1. PtNb2S6 (C2/m): r2SCAN+D3(BJ) D(E) averaged from about 0.2 eV below to about 0.2 eV above EF 0.134 states/eV per atom
2. ZrCu7Al5 (Cm), Zn substituting for Al (next to 5 Al, 8 Cu and 1 Zr), substitution level 1/10: r2SCAN+rVV10 D(E) averaged from about 0.4 eV below to about 0.4 eV above EF 0.289 states/eV per atom
3. Ca2RuRhO6 (C2/m): WC magnetic moment per atom 0.00 μB/atom
4. Ba2SrMgO (P4/mmm), Y substituting for Ba, substitution level 1/12: r2SCAN+rVV10 D(E) averaged from about 0.4 eV below to about 0.4 eV above EF 0.730 states/eV per atom
5. TlSe-type In0.5Ga0.5Te, Rh substituting for Ga, substitution level 1/8: PBEsol+DMFT maximum dynamically screened moment of a d shell in the paramagnetic state 0.106 μ_B, largest equal-time local magnetic moment of any d shell 1.083 μ_B
6. Ca2Cu4Si3P (P4mm), neutral Si vacancy (site 1 of 3), vs. pure elements, 30 atoms/cell: PBEsol formation enthalpy 2.10 eV
7. CoNi3 (Imm2), (100) face, 7.3 Å slab: MEAM (force field) surface energy γ 1.99 J m-2
8. LiSrBi (P4/nmm), (100) face, 7.2 Å slab: PBEsol mean nearest-neighbour distance 2.911 Å, distance between the top and bottom atomic planes of the slab 7.020 Å, minimum distance between any two atoms 2.644 Å
9. Sn4PtS8Se2 (P3m1), Bi substituting for Se (next to 3 Pt), substitution level 1/6: HSE06+D3(BJ) computed energy gap between occupied and unoccupied states 0.000 eV
10. kesterite CZTSe, Ir substituting for Cu (site 1 of 2), substitution level 1/10: r2SCAN ΔE_sub 2.72 eV
11. Hf4CN3 (P4/mmm), (110) surface, 11.3 Å film: r2SCAN+D3(BJ)+SOC D(E) averaged from about 0.2 eV below to about 0.2 eV above EF 0.277 states/eV per atom
12. ordered In0.75Al0.25Sb (C2/m): PBEsol D(E) averaged from about 0.2 eV below to about 0.2 eV above EF 0.588 states/eV per atom
13. Ta3B4 (Immm), W substituting for Ta (7-fold site), substitution level 1/15: PBEsol D(E) averaged from about 0.4 eV below to about 0.4 eV above EF 0.282 states/eV per atom
14. ScTiCo8Au2 (P-4m2): PBEsol D(E) averaged from about 0.4 eV below to about 0.4 eV above EF 1.248 states/eV per atom, spin polarisation of the electronic states near the Fermi level -64.66 %, maximum atom-resolved spin moment 1.443 μ_B, alloy formation enthalpy from the F-43m parent compounds TiCo4Au and ScCo4Au 1.259 meV per atom
15. Pb3CdSeTe3 (Cm), (010) face, 11.0 Å slab: r2SCAN electron affinity 3.94 eV
16. Ti3NbMoAl3 (P4mm): PBEsol D(E) averaged from about 0.4 eV below to about 0.4 eV above EF 0.971 states/eV per atom
17. PbCdSn2Te4 (C2/m), (010) face, 8.8 Å slab: r2SCAN+rVV10 surface energy γ 0.36 J m-2
18. ScPd4As2 (P42/mnm), Si substituting for As, substitution level 1/8: r2SCAN-L D(E) averaged from about 0.4 eV below to about 0.4 eV above EF 0.577 states/eV per atom
19. Mg2ScCu (I4/mmm), (100) face, 11.1 Å slab: HSE06 (remark: doubtful) D(E) averaged from about 0.2 eV below to about 0.2 eV above EF 0.488 states/eV per atom
20. TiNb7 (I4/mmm), (100) face, 6.9 Å slab: HSEsol D(E) averaged from about 0.2 eV below to about 0.2 eV above EF 0.982 states/eV per atom
21. WPd5Cu4 (P4/mmm), (110) face, 7.9 Å slab: SG4 D(E) averaged from about 0.2 eV below to about 0.2 eV above EF 0.776 states/eV per atom
22. Sr3Si2As4 (C2/c), (001) face, 6.2 Å slab: LDA computed band gap Eg 1.14 eV
23. La6Co2N (C2/m), (110) face, 14.9 Å slab: r2SCAN surface energy γ 0.62 J m-2
24. Mg8N4HF3 (R-3m): HSE06 volume per atom 11.0 Å³ per atom